| crystal | symmetry | theory | width of hyperbolic range [eV] | mean interband ε2 from 800 to 2500 nm |
|---|---|---|---|---|
| CuAuTe₂ | C2/m, no. 12 | r²SCAN+rVV10 | 0.00 | 23 |